DFT results

crystal	space group	system	functional	result
BaCdS$_2$O$_8$	R-3, no. 148	-	r2SCAN+D4	softest optical mode frequency at q = 0 (negative if unstable) 86.43 cm-1; mean clamped-ion dielectric constant 2.818; static refractive index n(0) averaged over directions 1.679; birefringence (n$_e$ − n$_o$) -0.019
ordered Mg$_{0.5}$Cd$_{0.5}$PtIn	P-4m2, no. 115	-	HSEsol	softest optical mode frequency at q = 0 (negative if unstable) 75.47 cm-1
CaSF	C2/m, no. 12	on the lattice of BaSF	DFT-r2SCAN	softest optical mode frequency at q = 0 (negative if unstable) -73.88 cm-1
InB$_3$P$_2$As$_2$	Cm, no. 8	-	DFT-r2SCAN	softest optical mode frequency at q = 0 (negative if unstable) 71.84 cm-1